niobium carbide (112̄0) (P6₃/mmc, No. 194), thickness t = 4.7 Å | r2SCAN (remark: doubtful: it includes the strain energy of another functional's geometry) | surface energy 3.2 J/m² [measured: NbC (Fm-3m): mean surface energy = 2.35 J/m²]
ZrTa₂C₃ (001) (Immm, No. 71), thickness t = 9.6 Å | PBE | surface energy 3.7 J/m²